Computed values

Formula	Space group	Case	Theory	Remark	Result
Ti segregant at the Al-terminated Rh(111)/α-Al2O3(0001) coincidence interface	-	1 solute per 0.75 nm², 3:1 surface unit cell match, twist angle 30°, Al2O3 strain -2.2% and -2.2%	RPBE	not checked against measurements; an idealized interface, with no sites tried inside the Al2O3; the cell's two interfaces act on each other across the thin layer	segregation energy from a substitutional site in bulk Rh (negative if bound) (most stable site) -0.38 eV
ferroelectric LiO3Ta	R3c	In atom occupying a Ta lattice site	r²SCAN with HSE06 band edges	a further charge may be stable	highest stable charge 2 e; lowest stable charge -2 e
amorphous mixed oxide of indium, gallium and zinc in the atomic proportions 1:3:2	-	O atom (bonded to 1 In, 1 Ga and 1 Zn; 3.42 Å from the defect) at an O vacancy holding one H (charge -1; as H on metal; the missing O was bonded to 3 Ga; nearest metals Ga at 1.4 Å, In at 2.1 Å, Zn at 2.4 Å, Ga at 3.3 Å and Ga at 3.4 Å)	HSE06 on r²SCAN geometries	such values missed their lab check; a learned potential made the glass; metals trap two of the electrons, and in HSE06 such forms are almost never as stable as charge +1	quadrupole coupling C_Q of ¹⁷O 4.36 MHz
diamond cubic Si	-	Au–N complex (Au_Si–N_Si), charge -1, spin 1/2, about Cs symmetry, nucleus: Si with 3 Si at 2.31 to 2.35 Å and 1 Au at 2.38 Å, 2.38 Å from the atom with the most spin, mean of 2 alike	PBEsol on HSE06 geometries	-	net spin on the atom (in its Voronoi cell) 0.143 electrons
the aqueous reaction H2O2 + GeHF2(SiH3) → H2O + GeHF2(OSiH3)	-	undissociated molecules at 1 mol/L in pure water, no explicit solvent	ωB97M-V/C-PCM//B3LYP-D4	checked against only a few measurements	Gibbs energy of reaction at 25 °C -439.5 kJ/mol
reaction cyclo[CH2CH2CH2CHCHCH]* → chd* + H* on Si-terminated Mo5Si3(110)	-	chd: 1,3-cyclohexadiene	RPBE//rev-vdW-DF2	not checked against measurements	reaction energy (each species adsorbed separately) -0.20 eV
Gd,Ta-codoped polar orthorhombic ZrO2 (Pca2₁) with 3.12% Gd and 3.12% Ta on the cation sites	-	0 GPa, Zr30GdTaO64 quasirandom supercell, single configuration	r²SCAN+rVV10	-	mean Bader charge of Gd 2.21 e; mean Bader charge of Zr 2.69 e; mean Bader charge of Ta 3.04 e; mean Bader charge of O -1.34 e
bare, unpassivated (10-10) AlN	-	N atom (in C6H18HfN3; bonded to 2 C and Hf) of the adsorbed product of the step Hf(NMe2)4 → Hf(NMe2)3* + NMe2*, 1.08 nm⁻² coverage	r²SCAN+rVV10	the product may have lower forms	shortest bond length N-C 1.44 Å; longest bond length N-C 1.45 Å; bond length N-Hf 2.06 Å; height above the adsorbate-free surface's top heavy atom 3.8 Å
monoclinic HfO2	P2_1/c	interstitial Cu atom, total magnetic moment 0 μB for q = +1 and 1 μB for q = 0	r²SCAN + one-dimensional multiphonon theory with HSE06 coupling	one charge is never the lowest (negative U); from an extrapolated curve; near or past the s-wave limit, so it only shows fast capture; such values missed their lab check badly, and real capture can be far faster	direct multiphonon capture cross-section at 300 K (electron capture at charge +1) 3.6e-14 cm²
aqueous-phase scission of the silicon–oxygen bond in Si(OSiH3)(OH)2-OSiH3 (a molecular model for SiO2) by HCl	-	3 more explicit waters, c(etchant) = 1 mol/L, etchant preassembled, direct reaction with no adduct, alternative to the lowest route found	r²SCAN-D4/SMD//B3LYP-D4	this method missed its lab check	Gibbs energy barrier at 25 °C (largest rise from the reactants or any minimum reached first) 97.7 kJ/mol
In2O3 with an amorphous structure	-	In atom (bonded to 6 O at 2.03 to 2.36 Å), melt-quench model no. 1, without defects	HSE06 on r²SCAN geometries	such values missed their lab check, which had only other elements; a learned potential made the glass	quadrupole coupling C_Q of ¹¹⁵In -291 MHz
substitutional O (Si site, 4.2 Å deep) in Si-terminated RhSi(011) (MnP prototype)	-	indexed with b < a < c, O off-site after relaxation	r²SCAN+rVV10 on rescaled rev-vdW-DF2 geometries	the same calculation in rev-vdW-DF2 missed its lab check on pure metals	substitution energy (O taken from gaseous H2O minus H2, Si returned to solid Si) 3.94 eV
TiN(100), initially unterminated, after 1.4 N/nm² were exchanged for 3 F each	-	removal of one surface atom as TiF(g), simulation cell with a 0.71 nm² cross-section parallel to the surface	RPBE//r²SCAN+rVV10	not checked against measurements; an upper bound	removal energy (at the easiest site found, with any ligands taken from the surface) 5.81 eV
SiH3I(ads) on NiSi2(111) with Si termination	-	-	optB88-vdW//rev-vdW-DF2	the same calculation in rev-vdW-DF2 missed its lab check on binding energies	harmonic free energy of adsorption at 10 Pa (200 °C) 0.69 eV; harmonic free energy of adsorption at 10 Pa (300 °C) 0.92 eV; harmonic free energy of adsorption at 10 Pa (400 °C) 1.14 eV
amorphous Al2O3 film surface with an areal OH density of 7.2/nm²	-	reaction O-[C4H12NSi]* + AlMe3 → O-AlMe2* + [C4H12NSi]Me (AlMe3 = trimethylaluminium) at a full inhibitor layer of bis(dimethylamino)dimethylsilane (bound by SiMe2(NMe2)2 + H* → SiC4H12N* + C2H7N; 1.8 per nm²), less one molecule per cell,, cell footprint 1.11 nm²	r²SCAN+rVV10	not checked against measurements; from a constrained structure, not a true saddle; one patch of a glass that a learned potential made; other bonds change too; the slab has a lower form	transition-state energy (relative to the separated reactants) -0.45 eV; activation barrier (from the adsorbed state) 1.36 eV
dissociative attachment process e + MoCl(CO) → Cl + Mo(CO)⁻ in the gas phase	-	-	PBE0-D3(BJ)//ωB97X-D3(BJ)	not checked against measurements; a ground state's spin is unsure	thermochemical threshold energy at 0 K 4.01 eV
N5Ta3	Cmcm	Ni atom occupying a Ta lattice site, site 8f (6 N, ⟨d⟩ = 2.09 Å), Δμ(Ni) = 0 eV, Δμ(Ta) = -1.68 eV	r²SCAN with HSE06 band edges + a hydrogenic model with r²SCAN's band mass	not checked against measurements	formation energy with Fermi level at valence band top (charge 0) 6.36 eV
gas-phase reaction SiCl(CH3)3 + B(OH)(OSiH3)2 → Si(CH3)3(OB(OSiH3)2) + HCl	-	second reactant: a molecular model of boron's hydroxyl; surface modeled: silica	r²SCAN-D4//ωB97X-D3(BJ)	not checked against measurements	reaction enthalpy at 298 K -3.4 kJ/mol
Ta	Im-3m	slip by [001] on (100)	PBEsol on r²SCAN geometries	not checked against measurements	unstable stacking fault energy (relaxed only along the normal) 2502 mJ/m²
hydrogenated amorphous carbon (a-C:H) with 36% H (modelled as C96H54)	-	reaction C=C + HF → C(F)-CH of one molecule with one C=C bond, at the bond with the lowest transition state found	r²SCAN on r²SCAN+rVV10 geometries	barely checked against measurements; the glass is a bond-switching model; probably about 0.2 eV too low, to judge by coupled cluster on molecules	activation barrier (from the molecule's lowest state beside the bond) 0.94 eV
In7Pt3	Im-3m	geometry optimized at the r²SCAN level	r²SCAN with spin–orbit coupling	-	product ρλ of resistivity and mean free path (constant mean free path) 21.9 ×10⁻¹⁶ Ω m²
amorphous-phase SiO2	-	reaction Si-O + H2O → Si-OH + H-O of one molecule with one Si-O bond, one site chosen for a low-lying TS, d(Si–O) = 1.61 Å, ∠Si–O–Si = 132°, 4 O on the attacked Si, 2 Si on the leaving O	PBE0-D3(BJ) on r²SCAN+rVV10 geometries	a learned potential made the glass; a higher saddle may lie on the way	computed gap of the cell at Γ (at the transition state) 8.07 eV
clean (0001) surface of ruthenium	-	C atom (in C2H6N; bonded to 3 H and N; one of 2 alike) of the adsorbed product of the step Ti(NMe2)4 → Ti(NMe2)3* + NMe2*, 0.99 nm⁻² coverage	r²SCAN ΔSCF on r²SCAN+rVV10 geometries	not checked against measurements; the product may have lower forms	core-level C 1s binding-energy shift (relative to C bonded to 3 H and N in gaseous Ti(NMe2)4, after adding the adsorbate-free surface's work function) -0.58 eV; initial-state part of the C 1s shift (relative to C bonded to 3 H and N in gaseous Ti(NMe2)4, after adding the adsorbate-free surface's work function) 1.85 eV; final-state (screening) part of the C 1s shift (relative to C bonded to 3 H and N in gaseous Ti(NMe2)4, after adding the adsorbate-free surface's work function) -2.43 eV
gaseous dicarbonyl(cyclopentadienyl)cobalt (CoCp(CO)2)	-	Co atom (bonded to 7 C), isolated, in vacuum	r²SCAN+rVV10	-	shortest bond length Co-C 1.71 Å; longest bond length Co-C 2.09 Å
0°-aligned MoSe2 bilayer undergoing interlayer slip from AbA-BcB to AbA-CaC stacking	-	at 2 GPa vertical pressure, sites listed from the bottom up, capitals for anions	HSE06-D3(BJ) on r²SCAN+rVV10 geometries	not checked against measurements	change in the electrostatic potential step (vacuum above minus below) 146.0 mV; switchable 2D polarization (half the magnitude of the change in the vertical dipole per area) 0.647 pC/m
amorphous InGaZnO4 (cooled at 270 K/ps)	-	O atom (neighbours Zn at 1.99 Å (which has 4 O), In at 2.13 Å (5 O), In at 2.29 Å (5 O), In at 2.37 Å (6 O)), defect-free, quenched sample 3, 1 eV broadening, energy scale calibrated to ZnO's measured peak	LAK with a full core hole on r²SCAN geometries	such values missed their lab check; a learned potential made the glass	onset of the O K-edge absorption (where the cross-section reaches 0.25 Mb) 531.37 eV; centroid of the O K-edge absorption (over 528 to 548 eV) 537.96 eV; peak energy of the O K-edge absorption (1st of 3 peaks) 533.1 eV; peak energy of the O K-edge absorption (2nd of 3 peaks) 535.8 eV; peak energy of the O K-edge absorption (3rd of 3 peaks) 538.0 eV
L12 Al3Zr(111) with a flat, clean surface	-	surface area per cell: 116 Å²	LAK + Boltzmann transport	the same calculation in r2SCAN missed its lab check on pure metals	diffuseness 1 - p of electron scattering (share of drift momentum lost, 0 if specular) 0.489; added resistivity times thickness per surface of a thick film 8.60 μΩ cm nm; diffuseness 1 - p of electron scattering (share of drift momentum lost, 0 if specular) (before relaxation) 0.505; added resistivity times thickness per surface of a thick film (if it were fully diffuse) 17.58 μΩ cm nm
amorphous mixed oxide of indium, gallium and zinc in the atomic proportions 3:1:2	-	O atom (bonded to 2 In and 1 Zn at 1.99 to 2.07 Å), melt-quench model no. 6, without defects	LAK on r²SCAN geometries	such values missed their lab check; a learned potential made the glass	quadrupole coupling C_Q of ¹⁷O -4.25 MHz
Sr5Ti4O13 in the Ruddlesden-Popper structure	-	(001) film clamped to the lattice of SrRuO3, space group Ccc2, the ideal Ruddlesden-Popper cell's axes a ≤ b, single domain at 0 K and fixed strain	r²SCAN+rVV10 with PBEsol's Born charges and ε∞	this method missed its lab check; functionals disagree on whether it's polar; the cell is polar, so this may be a frozen ferroelectric's response; its symmetry isn't settled	permittivity between fields of ±1 MV/cm (normal to the film) 45.4; polarization induced by 1 MV/cm (normal to the film) 3.93 μC/cm²; energy density stored at 1 MV/cm (normal to the film) 1.95 J/cm³
surface Si vacancy on Pd/Si-terminated Pd2Si(11-21) (Fe2P structure)	-	most stable rearrangement of the surface atoms found with 1×1 periodicity	DFT-PBEsol	the same calculation in r2SCAN missed its lab check on pure metals' adatoms; may depend on the cell's size; may not be converged with the cell's size; the crystal distorts easily, so it may depend on the cell	migration barrier (across [11-2]) 1.82 eV; activation energy of diffusion, formation plus migration (across [11-2], stoichiometric crystal at 300 °C) 2.75 eV
Ge–H bond oxidation in GeH(GeH3)2-H (germanium cluster model) by aqueous H2SO5	-	3 extra explicit H2O, preassociated etchant at 1 mol/L, concerted oxidation	PBE0-D3(BJ)/SMD//B3LYP-D4	this method missed its lab check; the change with temperature is unreliable; B3LYP-D4 and ωB97M-V disagree, so the saddle may be misplaced; ωB97M-V's barriers for Ge and SiGe are far above those from measured etch rates	log10 of the Eyring rate per bond in s⁻¹ (80 °C, 1 mol/L of preassociated etchant) -1.9; log10 of the Eyring rate per bond in s⁻¹ (130 °C, 1 mol/L of preassociated etchant) -1.2
an isolated pair of neutral Li and N atoms	-	lowest electronic state found, head-on collision, by centre-of-mass energy	scalar-relativistic PBE0	not checked against measurements	distance of closest approach (at 1 eV) 1.253 Å; distance of closest approach (at 3 eV) 1.152 Å; distance of closest approach (at 10 eV) 0.906 Å; distance of closest approach (at 30 eV) 0.635 Å; distance of closest approach (at 100 eV) 0.4207 Å; distance of closest approach (at 300 eV) 0.2741 Å